According to r2SCAN shifted to the HSE06 gap, SrCu2SiS4 (I-42m) has a refractive index at 589 nm (across c) of 2.64 and a refractive index at 589 nm (along c) of 2.44.
According to r²SCAN, Ni2PtAu (P4/mmm) has a mean Bader basin volume (Ni) of 10.3 Å³, a mean Bader basin volume (Pt) of 16.5 Å³ and a mean Bader basin volume (Au) of 17.2 Å³.
At the r2SCAN+U shifted to the HSE06 gap level, O9 Sr1 V4 (P4/n, no. 85) shows a refractive index at 589 nm (across c) of 1.89 and a refractive index at 589 nm (along c) of 2.15.
According to r²SCAN, Cu1 Ga2 Y2 (C2/m, no. 12) has an elastic constant (C11) of 139 GPa, an elastic constant (C12) of 48.4 GPa, an elastic constant (C13) of 42.4 GPa, an elastic constant (C22) of 157 GPa, an elastic constant (C23) of 51.6 GPa and an elastic constant (C33) of 138 GPa.